Computed values

Compound & Symmetry & System & Method & Remark & Result & experimental value \\
\hline
Pt$_2$PuSi$_2$ & P4/nmm, No. 129 & (100) surface, 8.4 Å slab & PBEsol & not the ground state & WF 4.31 eV & - \\
In$_4$AgMg$_5$ & P4/mmm, No. 123 & - & HSE06 & - & calculated E$_g$ 0.00 eV & - \\
Ga$_2$Rh$_2$Sr & P4/nmm, No. 129 & - & r2SCAN+SOC & - & average DOS within approximately ±0.2 eV of the Fermi level 0.403 states/eV per atom & - \\
AlB2-type zirconium diboride & - & - & optB88-vdW & - & average DOS within approximately ±0.2 eV of the Fermi level 0.106 states/eV per atom & - \\
GaIn$_2$BAs$_4$ & Pm, No. 6 & nitrogen incorporated on the arsenic sublattice (N$_{\mathrm{As}}$) (site 7 of 8), site fraction 1/16 & MACE-MPA-0 (machine-learned potential) & - & substitution energy 0.81 eV & - \\
InPS$_3$Se & P1, No. 1 & chlorine incorporated on the sulfur sublattice (Cl$_{\mathrm{S}}$) (site 2 of 3), site fraction 1/18 & r2SCAN & - & total spin magnetic moment of the cell 1 μ_B; largest local spin magnetic moment μ$_{spin}$ 0.247 μ_B & - \\
InZnCsP$_2$ & C2/m, No. 12 & (010) surface, 6.2 Å slab & LDA & doubtful: it includes the strain energy of another functional's geometry & E$_{surf}$ 0.61 J/m² & - \\
Rh$_3$Te$_8$ & R-3, No. 148 & - & r2SCAN & - & cell parameter a 9.258 angstrom; c lattice constant 11.12 angstrom & - \\
Sc$_4$C$_2$Bi & R-3m, No. 166 & tungsten incorporated on the scandium sublattice (W$_{\mathrm{Sc}}$) (site 2 of 2), 25% W doping & HSE06 & - & average DOS within approximately ±0.4 eV of the Fermi level 0.407 states/eV per atom & - \\
GaTlO$_2$ & Ima2, No. 46 & (010) surface, 12.0 Å slab & HSE06 & - & calculated E$_g$ 3.05 eV & - \\
Ga$_3$PtBa & I4mm, No. 107 & (100) surface, 8.9 Å slab & r2SCAN & - & E$_{surf}$ 0.84 J/m² & - \\
InAg$_5$ & R3m, No. 160 & zinc incorporated on the indium sublattice (Zn$_{\mathrm{In}}$), site fraction 1/4 & PBEsol & doubtful & average DOS within approximately ±0.4 eV of the Fermi level 0.270 states/eV per atom & - \\
BiLuO$_3$ & R3c, No. 161 & (11-20) surface, 5.9 Å slab & HSE06 & - & E$_{surf}$ 0.67 J/m² & - \\
CoZr$_6$Se$_2$ & P31m, No. 157 & neutral antisite cobalt on the zirconium sublattice (Co$_{\mathrm{Zr}}$) (14-fold site), 27-site supercell, all Δμ = 0 relative to the elemental phases & PET-OMat-S (machine-learned potential) & - & defect formation enthalpy ΔH$_f$ 1.25 eV & - \\
Pb$_7$S$_2$Se$_2$Te$_3$ & C2/m, No. 12 & neutral antisite tellurium on the selenium sublattice (Te$_{\mathrm{Se}}$), periodic cell with 42 atoms & r2SCANh & - & calculated widest DOS gap near the Fermi level E$_F$ 1.103 eV; calculated E$_{gap}$ (HOMO-LUMO) 1.103 eV & - \\
Mn$_2$Ge & Fmmm, No. 69 & - & r2SCAN & - & mean atomic volume 15.3 Å3/atom & - \\
scandium thiophosphate & P-1, No. 2 & two-dimensional crystal, N = 2 layers & HISS & doubtful: the result may have an error that comes from the set-up or the analysis & m$_e$* 0.95 mₑ & - \\
Al$_5$CoTa & P4/mmm, No. 123 & copper incorporated on the cobalt sublattice (Cu$_{\mathrm{Co}}$), site fraction 1/4 & HSE06 & - & substitution energy 1.09 eV & - \\
Ga$_2$MgCa$_5$ & Fmmm, No. 69 & neutral antisite gallium on the calcium sublattice (Ga$_{\mathrm{Ca}}$) (14-fold site), 32-site supercell, all Δμ = 0 relative to the elemental phases & MS-B86bl & doubtful: it includes the strain energy of another functional's geometry & defect formation enthalpy ΔH$_f$ -0.03 eV & - \\
Cu$_2$ScY & P4/mmm, No. 123 & - & PBEsol & - & E$_f$ -0.24 eV atom⁻¹ & - \\
Ta$_2$TiSi$_2$ & P4/mbm, No. 127 & (100) surface, 13.2 Å slab & BEEF-vdW & - & average DOS within approximately ±0.2 eV of the Fermi level 0.623 states/eV per atom & - \\
BaCaCdPBi & Cmc2$_1$, No. 36 & - & SevenNet-0 (machine-learned potential) & - & mean atomic volume 31.2 Å3/atom & - \\
PdSrTe & I4$_1$md, No. 109 & (110) surface, 9.4 Å slab & r2SCAN+rVV10 & - & calculated minimum vertical band gap 0.708 eV & - \\
Be$_4$Cd$_2$Se$_5$S & P1, No. 1 & - & PET-OMAD-S (machine-learned potential) & - & B$_0$ 68 GPa & - \\
Heusler GaMnCo$_2$ & - & - & PBEsol & - & cell parameter a 5.636 angstrom & a = 5.77 Å (L21, 298 K) \\
Ir$_2$PtCoGe$_2$Si$_6$ & Pm, No. 6 & - & SOGGA & - & average DOS within approximately ±0.4 eV of the Fermi level 0.286 states/eV per atom; enthalpy of mixing ΔH$_{mix}$ from the R3m end members CoIrGeSi$_3$ and PtIrGeSi$_3$ 7.317 meV atom⁻¹ & - \\
ZnPtBa & P-6m2, No. 187 & - & PBEsol & without LO-TO splitting & top zone-centre optical mode 184 1/cm & - \\
BiMg$_5$ & R32, No. 155 & - & HSE06 & doubtful: it includes the strain energy of another functional's geometry & E$_f$ -0.04 eV atom⁻¹ & - \\
chalcopyrite copper gallium telluride & I-42d, No. 122 & - & HSE06 & - & calculated widest DOS gap near the Fermi level E$_F$ 1.307 eV; calculated E$_{gap}$ (HOMO-LUMO) 1.307 eV & band gap = 1.24 eV (300 K, p-type) \\
Y3ScGeBiTe2 & Pm & - & PBEsol & - & average DOS within approximately ±0.4 eV of the Fermi level 0.317 states/eV per atom; Voigt–Reuss–Hill shear modulus 38.68 GPa; Young's modulus E in the Hill approximation 96.89 GPa; maximum zone-centre vibrational frequency of the computational cell 219.4 1/cm; enthalpy of mixing ΔH$_{mix}$ from the P2/m end members Sc$_4$GeBiTe$_2$ and Y$_4$GeBiTe$_2$ 15.78 meV atom⁻¹; Poisson's ratio ν$_H$ in the Hill approximation 0.252 & - \\
Ba2Nb2O7 & C2/m & - & r2SCAN+rVV10 & - & directional harmonic mean hole mass ⟨1/m$_h$*⟩⁻¹ 2.639 mₑ & - \\
CuNiBa$_2$ & R3m, No. 160 & - & LDA & - & average DOS within approximately ±0.2 eV of the Fermi level 0.926 states/eV per atom; Fermi-surface average of v$_F$ 2.990 10⁵ m/s & - \\